Q: What does DFT (r2SCAN) give for a neutral vacant S site (Va_S) in Sn2Co3S2 [R-3m] (supercell of 28 atoms)?
A: The mean outward shift of the defect site's first shell of neighbours is -0.101 Å and the largest shift of a host atom is 0.142 Å.

Q: What does HSEsol give for AlIrRuZr [F-43m]?
A: The calculated band gap is 0.68 eV.